Simulation summary

crystal, space group, functional, G [GPa], modulus of elasticity in tension [GPa]
ordered Hg0.25Cd0.75O, I-42m, r2SCAN meta-GGA, 11, 32